1. amorphous Ga-Zn oxide (Ga:Zn = 5:1), Ga atom (bonded to 4 O; 3.23 Å from the defect) at an O vacancy holding one H (charge -1; as H on metal; the missing O was bonded to 3 Ga; nearest metals Ga at 1.6 Å, Ga at 1.7 Å, Ga at 2.2 Å, Ga at 3.2 Å and Ga at 3.3 Å): r²SCAN (remark: not checked against measurements; a learned potential made the glass; metals trap two of the electrons; without the cell's charged background, about 0.2 eV higher per unit of positive charge; with the core hole its sign may differ) initial-state Ga 1s binding energy relative to the average for gallium in the defect-free film 0.17 eV, ΔEB(Ga 1s, initial state) with respect to the same site in the defect-free cell 0.00 eV
2. a-InGaO (In:Ga = 1:5), Ga atom (bonded to 4 O; 2.41 Å from the defect) at an O vacancy holding one H (charge -1; as H on metal; the missing O was bonded to 3 Ga; nearest metals Ga at 1.4 Å, Ga at 1.9 Å, Ga at 2.0 Å, Ga at 3.2 Å and Ga at 3.5 Å): r²SCAN (remark: not checked against measurements; a learned potential made the glass; metals trap two of the electrons, and in HSE06 such forms are almost never as stable as charge +1; without the cell's charged background, about 0.2 eV higher per unit of positive charge; with the core hole its sign may differ) initial-state Ga 1s binding energy relative to the average for gallium in the defect-free film 0.39 eV, ΔEB(Ga 1s, initial state) with respect to the same site in the defect-free cell 0.04 eV